Computed values

When Zr<sub>5</sub>Al<sub>2</sub>C<sub>3</sub> (R-3m) (uniaxial [11-20] strain of +3%) is calculated with DFT-r2SCAN, the atomic volume is 16.9 A^3/atom. We ran DFT-r2SCAN on cubic KCdF<sub>3</sub> and found that its calculated smallest direct gap is 5.587 eV.